formula & space group & functional & result \\
\hline
L12 Cu$_3$Ag & - & r2SCAN & shear modulus of elasticity 44 GPa; Young's modulus (Y) 119 GPa \\
MoNi$_8$ intermetallic & I4/mmm, no. 139 & r²SCAN+rVV10 & hyperbolic bandwidth 0.00 eV; chroma 2; CIELAB L* 88; CIELAB red–green component 0.00; b* 2; minimum ħω_p over polarizations 3.72 eV \\